crystal  space group  system  theory  calculated VBM–CBM gap [eV]
TiAu₂Zn₂  Cmcm, No. 63  (0 0 1) slab, 8.6-Å-thick slab  HSEsol  0.00
Y₃CuGa₂Al₃  P-62m, No. 189  (10-10) slab, 17.9-Å-thick slab  r²SCAN+rVV10  0.00
SrMg2Au4Al  R-3m  (10-10) surface, 3.9 Å film  HSE06  0.00
ZnMoN₂  P6₃mc, No. 186  -  HSEsol  0.52